## Ba2FeTaO6 (Fm-3m)
r2SCAN+rVV10 results
remark: doubtful
hole effective mass (harmonic mean over directions): 0.701 mₑ

## SrBaTi2O6 (P4/mmm)
r2SCAN+D3(BJ) results
remark: doubtful
hole effective mass (harmonic mean over directions): 1.191 mₑ

## In₅Ga₃Se₅S₃ (No. 6), +3% biaxial strain in the (001) plane
r2SCAN+D3(BJ) results
hole effective mass (harmonic mean over directions): 0.209 mₑ
strain energy Es: 13.96 meV per atom
half-trace of the in-plane stress tensor (compression negative): 2.729 GPa

## KYZr₂O₆ (No. 123)
WC results
remark: doubtful
hole effective mass (harmonic mean over directions): 1.284 mₑ

## ScIn2GaN4 (Cm), -1.5% biaxial strain in the (001) plane, other dimensions held
DFT (LDA) results
remark: doubtful
hole effective mass (harmonic mean over directions): 1.111 mₑ

## AlN, +1% uniaxial strain along [11-20]
DFT (PBE) results
hole effective mass (harmonic mean over directions): 0.635 mₑ

## HfZrGe₂O₈ (No. 12), +0.5% uniaxial strain along [010]
AM05 results
hole effective mass (harmonic mean over directions): 1.715 mₑ

## PbZnS2 (R-3m), -4.5% biaxial strain in the (0001) plane
AM05 results
hole effective mass (harmonic mean over directions): 0.418 mₑ

## GaScN2 (P3m1)
DFT (PBEsol) results
hole effective mass (harmonic mean over directions): 2.345 mₑ

## ZrNBr (No. 59)
DFT (r2SCAN) results
remark: doubtful
hole effective mass (harmonic mean over directions): 0.728 mₑ

## BaBiO₂Cl (No. 63), +1% biaxial strain in the (001) plane
PBE+D4 results
hole effective mass (harmonic mean over directions): 2.646 mₑ

## SiO2 (I-4m2)
WC results
hole effective mass (harmonic mean over directions): 1.971 mₑ